Simulation summary

[a mean-field microkinetic model on RPBE//rev-vdW-DF2 (worse than guessing on published processes)] thermal ALD of CuAl2 on Al-terminated θ-CuAl2(001) from [CuI]3, then Al(N(CH3)2)3, then H2, doses: 10 Pa for 2 s then 100 Pa for 10 s then 100 Pa for 10 s, with 5 s purges (remark: this model missed its lab check; growth from the precursor alone may be false; saturation is unsure, as dense layers rebuild the surface; unlimited, CVD-like growth from an endless supply of gas, off the film's composition, with solid C favoured): net Al gain per ALD cycle at a substrate temperature of 300 °C = 0.00 atoms/nm², net Cu gain per ALD cycle at a substrate temperature of 300 °C = 1.6 atoms/nm²
[RPBE ΔSCF on r2SCAN+rVV10 geometries] bare RuAl(110), O atom (bonded to C, and to Al and Ru of the surface) of intact adsorbed EtCOOH, coverage 1.00 per nm² (remark: not checked against measurements): core-level O 1s binding-energy shift (relative to O bonded to C in gaseous EtCOOH, after adding the adsorbate-free surface's work function) = -2.00 eV